pristine W(110), surface W atom (bonded to 10 W, and to C of the adsorbate; level with the adsorbate-free surface's top heavy atom) beside intact adsorbed 1,2,4-triazole, at a coverage of 0.88/nm² | RPBE ΔSCF on r²SCAN+rVV10 geometries (remark: its lab check passed, but had no case like this) | W 4f7/2 BE (vs. EF, one-point calibration to experiment): 31.18 eV | W 4f7/2 binding energy shift relative to the substrate peak: -0.21 eV